Calculated properties

We ran r2SCAN on Au4 Ba3 In2 Zn2 [No. 164] and found that its In 5s PDOS per atom integrated over occupied states is 1.5, its normalized first moment of the occupied In 5s projected density of states about E_F is -5.13 eV, its In 5p PDOS per atom integrated over occupied states is 2.1 and its normalized first moment of the occupied In 5p projected density of states about E_F is -2.82 eV.

We ran r2SCAN on Ni1 Rh4 Sc5 [No. 123] and found that its ratio of absorption cross-section to particle volume for a small sphere suspended in water at wavelengths of 400 to 700 nm is 22 μm²/μm³ and its ratio of absorption cross-section to particle volume for a small sphere suspended in water at wavelengths of 700 to 1350 nm is 6.1 μm²/μm³.

We ran r2SCAN on Al1 Zr5 [No. 65] and found that its reflectance at 450 nm is 55 %, its reflectance at 550 nm is 57 %, its reflectance at 633 nm is 60 % and its reflectance at 650 nm is 61 %.

When Al2 Ca5 Ge2 N8 [No. 60] is calculated with r2SCAN, the electron effective mass m* is 0.38 mₑ.

When Ag1 Al9 Ga2 [No. 123] is calculated with r2SCAN, the g(E_F) is 0.41 per eV per atom.

When Ce1 Li2 Mo1 O4 [No. 119] is calculated with r2SCAN+U shifted to the HSE06 gap, the theoretical E_onset − E_g is 0.31 eV, the direct optical absorption onset E_onset at 10 μm⁻¹ is 5.16 eV, the 589 nm absorption coefficient due to k-conserving transitions is 0.00 per μm and the η_max of an ideal 0.5 μm thick solar cell (direct transitions only) is 6.8 %.

We ran r2SCAN on Ga6 La4 O15 [No. 46] and found that its Ga 4p PDOS per atom integrated over occupied states is 0.7, its occupied Ga 4p band centre relative to the VBM is -3.30 eV, its O 2p PDOS per atom integrated over occupied states is 4.9 and its occupied O 2p band centre relative to the VBM is -2.17 eV.

When Cu1 La1 Ni1 [No. 12] is calculated with r2SCAN, the magnitude of the Ni quadrupole coupling constant is 21.6 MHz, the highest NQR transition frequency for Ni is 11.2 MHz, the principal EFG component V_zz at the Cu site is 4.01 ×10²¹ V/m², the EFG asymmetry parameter η at the Cu site is 0.03, the magnitude of the Cu quadrupole coupling constant is 21.3 MHz and the highest NQR transition frequency for Cu is 10.7 MHz.

We ran r2SCAN on the 99Ru Mössbauer spectrum of SrRuIrB2 [I-4m2] and found that its Ru isomer shift δ (vs. Ru metal) is -0.20 mm/s, its Ru quadrupole coupling constant is 0.89 mm/s, its principal EFG component V_zz at the Ru site is 11.5 ×10²¹ V/m² and its EFG asymmetry parameter η at the Ru site is 0.00.

We ran HSE06 on hexagonal-diamond germanium [No. 194] and found that its theoretical E_g^dir is 0.39 eV, its theoretical electronic band gap E_g with SOC included is 0.28 eV and its theoretical minimum direct band gap with spin-orbit coupling is 0.28 eV.

When InWO4F [C2/m] is calculated with r2SCAN, the ΔE_hull is 29 meV per atom, the cohesive energy is 5.51 eV/atom, the D_calc is 5.27 g/cm^3 and the spin-orbit-corrected formation energy per atom is -2.271 eV/atom.

When O6 Rh1 Sr1 Te1 [No. 149] is calculated with r2SCAN, the compression modulus is 104 GPa.

We ran r2SCAN on ErFeC2 [Amm2] and found that its maximum sphere-projected spin moment m_s without 4f moments is 1.63 μB.

We ran r2SCAN on Ag6 Hf1 Sc1 [No. 25] and found that its plasma energy ħω_p is 3.94 eV, its root-mean-square Fermi velocity is 4.86 ×10⁵ m/s, its product of resistivity and mean free path is 16.7 ×10⁻¹⁶ Ω m², its ħω_p,min is 3.49 eV, its max. plasma freq. is 4.61 eV and its ρλ product along the best axis is 12.5 ×10⁻¹⁶ Ω m².

When MgIr6Al5 [Immm] is calculated with r2SCAN, the shortest Ir–Al distance is 2.58 Å and the shortest Mg–Ir distance is 2.62 Å.

We ran r2SCAN on Zr2Ir4GaSi3 [P-4m2] and found that its density of states at the Fermi level with spin-orbit coupling is 0.50 per eV per atom.

When Ca3 Cu1 Ga3 Si2 [No. 189] is calculated with r2SCAN, the colour parameter L* is 84, the a* is -3, the colour coordinate b* is 6 and the C* (CIELAB color) is 7.

When Co2MnGa [P4/mmm] is calculated with r2SCAN, the ρλ product along the least favorable axis is 13.7 ×10⁻¹⁶ Ω m² and the spin polarisation of the current is 56 %.

We ran r2SCAN+rVV10 on TlCaLaBr6 [P-31c] and found that its atomic volume is 37 A^3/atom.

We ran HSE06 on Ba1 Na1 O8 Ru2 [No. 12] and found that its theoretical energy band gap is 0.0 eV.

When Cu1 F6 Li1 Rb1 [No. 74] is calculated with r2SCAN shifted to the HSE06 gap, the index of refraction along a at a wavelength of 589 nm is 0.59, the refractive index n_b at 589 nm is 0.69 and the n (E ∥ c, λ = 589 nm) is 1.25.

When Hf2 Mn1 Pt9 [No. 123] is calculated with r2SCAN, the magnitude of the Mn quadrupole coupling constant is 3.61 MHz and the highest NQR transition frequency for Mn is 1.08 MHz.

We ran r2SCAN on Co1 Mn3 Nb2 [No. 166] and found that its shortest Mn–Co distance is 2.44 Å and its shortest Nb–Mn distance is 2.86 Å.

When LiSn [P2/m] is calculated with r2SCAN, the imaginary dielectric function ε_2 (interband only) at 0.5 eV is 80, the imaginary dielectric function ε_2 (interband only) at 0.75 eV is 70, the imaginary dielectric function ε_2 (interband only) at 1 eV is 37, the imaginary dielectric function ε_2 (interband only) at 1.25 eV is 24, the imaginary dielectric function ε_2 (interband only) at 1.5 eV is 17 and the imaginary dielectric function ε_2 (interband only) at 2 eV is 18.

When Al1 Ba1 Nb1 O5 [No. 15] is calculated with r2SCAN (remark: elastically unstable), the elastic constant C44 is -15.2 GPa, the elastic constant C55 is 94.9 GPa, the elastic constant C66 is 58.6 GPa, the elastic constant C15 is 65.7 GPa, the elastic constant C25 is 12.2 GPa and the elastic constant C35 is -22.8 GPa.

We ran r2SCAN+rVV10 on C16H8O9Sn3 [No. 2] and found that its ΔE_hull is 220 meV per atom, its cohesive energy is 5.50 eV/atom, its D_calc is 2.83 g/cm^3 and its spin-orbit-corrected formation energy per atom is -0.551 eV/atom.

We ran r2SCAN on As1 Ce2 N1 O1 [No. 156] and found that its conduction-band density-of-states effective mass is 6.0 mₑ, its effective density of states for electrons at room temperature is 3.7e+20 per cm³, its energy separation between the two lowest conduction bands is 0.18 eV, its valence-band hole effective mass is 2.0 mₑ, its hole DOS effective mass is 5.0 mₑ and its effective density of states at the valence band edge at room temperature is 2.8e+20 per cm³.

When Ga2 Sc2 Zn1 [No. 127] is calculated with r2SCAN (remark: metallic, and in good metals electrons carry most of the heat), the ratio of bulk modulus to shear modulus is 1.47, the longitudinal elastic wave velocity (v_l) is 5.58 km s⁻¹, the transverse speed of sound is 3.33 km s⁻¹, the average sound velocity is 3.69 km s⁻¹, the Debye temperature θ_D is 417 K and the glass limit of κ_lat is 0.98 W/(m·K).

When C3H9F5OSiTe [No. 14] is calculated with r2SCAN+rVV10, the ΔE_f is -1.0 eV/atom.

When C5H4ClGeNOS [P21/c] is calculated with HSE06, the theoretical E_g^dir is 3.78 eV and the theoretical electronic band gap E_g with SOC included is 3.67 eV.

We ran r2SCAN on B1 Cr1 Mn1 [No. 70] and found that its g(E_F) is 0.77 per eV per atom.

When Bi1 Hg2 Li1 S4 [No. 121] is calculated with r2SCAN+rVV10, the atomic volume is 26 A^3/atom.